Computed values

When ZnTiIrGa [No. 216] is calculated with SevenNet-l3i5 (machine-learned potential) (remark: doubtful: the cell is unstable against strain in DFT), the elastic constant C11 is 127.2 GPa, the elastic constant C12 is 163.8 GPa and the elastic constant C44 is 62.37 GPa. When TiNb2Mo [No. 216] is calculated with PET-OMat-S (machine-learned potential), the elastic constant C11 is 215.3 GPa, the elastic constant C12 is 142.2 GPa and the elastic constant C44 is -2.91 GPa. When In2AlNSb2 [No. 119] is calculated with DFT (PBEsol) (remark: doubtful: the cell is unstable against strain in DFT), the elastic constant C11 is 58.22 GPa, the elastic constant C12 is 77.75 GPa, the elastic constant C13 is 55.74 GPa, the elastic constant C33 is 71.66 GPa and the elastic constant C44 is 22.58 GPa. We ran PET-OMat-S (machine-learned potential) on BaGa2Si2 [No. 164] and found that its elastic constant C11 is 75.67 GPa, its elastic constant C12 is 23.58 GPa, its elastic constant C13 is 33.42 GPa, its elastic constant C33 is 68.42 GPa and its elastic constant C44 is -76.81 GPa.